First-principles data

compound, symmetry, case, functional, remark, result
TiIrBr6, C2/c, -, PBE+D3(BJ), -, atomic volume 26.5 Å³/atom
monoclinic HfZrTi2O8, "Pm, no. 6", +4.5% shear strain between [100] and [010], PET-OMAD-S (machine-learned potential), -, E_strained − E_unstrained 2.074 meV atom⁻¹; shear stress 0.824 GPa
tetragonal In2Ga3As5, "I-4m2, no. 119", +2.25% uniaxial strain along [110], GGA-PBEsol, -, "E_strained − E_unstrained 2.449 meV atom⁻¹; σ (uniaxial, tension positive) 1.455 GPa"
InAlB2N4, R3m, -, vdW-DF-C09, doubtful: it includes the strain energy of another functional's geometry, ΔEf -0.70 eV/atom